Simulation summary

r²SCAN+rVV10 gives As2 Ba1 Hg1 Sr1 (Cmc2<sub>1</sub>) an average electron effective mass of 0.15 m_e.
r²SCAN+U predicts that Sr2CoCmO6 (P-1) has an average electron effective mass of 0.55 m_e.
r²SCAN+U gives Fe11 Ga13 O32 (P-1) an average electron effective mass of 5.20 m_e.
r²SCAN+rVV10 gives C<sub>11</sub>H<sub>8</sub>IN<sub>3</sub>O<sub>2</sub> (P-1) an average electron effective mass of 6.90 m_e.
DFT (r2SCAN) gives tetragonal scheelite BiVO<sub>4</sub> an average electron effective mass of 1.40 m_e.
r²SCAN+U predicts that Al2 Mn3 O12 Si3 (Ia-3d) has an average electron effective mass of 0.47 m_e.
r²SCAN+rVV10 gives Ag1 Fe2 Ga1 Te4 (I-42m) an average electron effective mass of 1.50 m_e.
DFT (r2SCAN) predicts that Mo1 N8 Na4 U3 (R-3m) has an average electron effective mass of 3.90 m_e.
DFT (r2SCAN) predicts that Ba3 Ce1 N6 Th2 (C2/m) has an average electron effective mass of 0.45 m_e.
r²SCAN+rVV10 gives Cu1 La1 Se2 (P2<sub>1</sub>/c) an average electron effective mass of 0.32 m_e.
r²SCAN+rVV10 gives P3 Rb2 (Fmmm) an average electron effective mass of 0.62 m_e.
r²SCAN+rVV10 predicts that Ca2Ga2O2Se3 (P-3m1) has an average electron effective mass of 0.20 m_e.
r²SCAN+rVV10 predicts that C<sub>6</sub>H<sub>12</sub>O (Pc) has an average electron effective mass of 2.30 m_e.
DFT (r2SCAN) predicts that BaMg3TiN4 (Cm) has an average electron effective mass of 1.50 m_e.
r²SCAN+rVV10 gives As4 Ge1 K2 Mg3 (C222) an average electron effective mass of 0.40 m_e.
r²SCAN+rVV10 gives Br2 Hf1 N2 Ti1 (Pmm2) an average electron effective mass of 0.54 m_e.